r²SCAN gives the (100) surface of FeNi2 (I4/mmm) (5.0 Å film) (remark: doubtful: it includes the strain energy of another functional's geometry) an E_surf of 2.58 J/m². MEAM (force field) predicts that the (001) monoclinic Ni3Al4 surface (C2/m) (thickness t = 6.2 Å) has an E_surf of 1.85 J/m². MACE-MPA-0+D3(BJ) (machine-learned potential) predicts that the (11-20) trigonal YScAlN3 surface (P3m1) (thickness t = 6.3 Å) has an E_surf of 2.15 J/m². PET-OMAD-S (machine-learned potential) predicts that the (11-20) trigonal SrAl2Si2 surface (P-3m1) (thickness t = 4.2 Å) has an E_surf of 0.87 J/m². GGA-PBEsol predicts that the (110) cubic Li2AgSn surface (Fm-3m) (thickness t = 8.9 Å) (remark: doubtful: it includes the strain energy of another functional's geometry) has an E_surf of 0.59 J/m². optB88-vdW gives the (110) tetragonal GeAlAsSe surface (P4/mmm) (thickness t = 5.5 Å) (remark: doubtful: it includes the strain energy of another functional's geometry) an E_surf of 0.36 J/m². PBE+D4 predicts that the (110) tetragonal Li3Ag2 surface (P4/mmm) (thickness t = 4.5 Å) (remark: doubtful: it includes the strain energy of another functional's geometry) has an E_surf of 0.79 J/m². Experiment gives In (I4/mmm) a mean surface energy of 0.63 J/m² (generally measured just below the melting point). GGA-PBE predicts that the (110) surface of In (Im-3m) (10.8 Å film) has an E_surf of 0.32 J/m². GGA-PBEsol predicts that the (11-20) surface of CdHgSeTe (P3m1) (6.7 Å film) has an E_surf of 0.20 J/m². In the lab, Ti (P63/mmc) shows a mean surface energy of 1.7 J/m². GGA-PBE predicts that the (0001) α-Ti surface (P63/mmc) (thickness t = 9.2 Å) has an E_surf of 1.96 J/m². PET-OMat-S (machine-learned potential) gives the (110) tetragonal Ti2CrN3 surface (I4/mmm) (thickness t = 6.3 Å) an E_surf of 0.99 J/m². PET-OMat-S (machine-learned potential) gives the (010) surface of Ni2SiGe (Pmc21) (17.2 Å film) an E_surf of 1.79 J/m². When Nb (Im-3m) is measured, the mean surface energy is 2.1 J/m² (high temperature, printed temperature unit doubtful). GGA-PBE gives the (111) Nb surface (thickness t = 10.5 Å) an E_surf of 2.40 J/m². GGA-PBE gives the (100) orthorhombic GeSnO4 surface (Cmmm) (thickness t = 6.5 Å) an E_surf of 0.79 J/m². MACE-MPA-0 (machine-learned potential) gives the (001) facet of zincospiroffite (Zn2Te3O8) (thickness t = 5.8 Å) an E_surf of 0.35 J/m². GGA-PBEsol predicts that the (11-20) rhombohedral Pb2SeTe surface (R-3m) (thickness t = 9.0 Å) has an E_surf of 0.36 J/m². r²SCAN predicts that the (100) tetragonal K2Na3Cl5 surface (I4/mmm) (thickness t = 8.4 Å) has an E_surf of 0.27 J/m². GGA-PBEsol predicts that the (11-20) hexagonal TaWN2 surface (P-6m2) (thickness t = 7.3 Å) (remark: doubtful: it includes the strain energy of another functional's geometry) has an E_surf of 2.54 J/m². DFT-LDA predicts that the (001) B20 MnSi surface (thickness t = 6.8 Å) (remark: doubtful: it includes the strain energy of another functional's geometry) has an E_surf of 2.52 J/m². In the lab, Ga (Cmce) shows a mean surface energy of 0.77 J/m² (293 K). GGA-PBE gives the (010) surface of Ga (Cmce) (7.6 Å film) (remark: doubtful: it includes the strain energy of another functional's geometry) an E_surf of 0.72 J/m². GGA-PBEsol predicts that the (010) monoclinic Ni2PAs surface (C2/m) (thickness t = 3.5 Å) has an E_surf of 0.79 J/m². Experiment gives Fe (γ, Fm-3m) a mean surface energy of 2.1 J/m² (polycrystal). SevenNet-0 (machine-learned potential) predicts that the (110) fcc Fe surface (thickness t = 7.4 Å) has an E_surf of 1.94 J/m². Experimentally, SiO2 (quartz, P3121) has a mean surface energy of 0.78 J/m² (powder). r²SCAN gives the (0001) alpha-quartz SiO2 surface (thickness t = 12.7 Å) an E_surf of 2.59 J/m². MACE-MPA-0 (machine-learned potential) predicts that the (100) tetragonal CuMnAs surface (P4/nmm) (thickness t = 5.3 Å) (remark: not the ground state) has an E_surf of 0.84 J/m².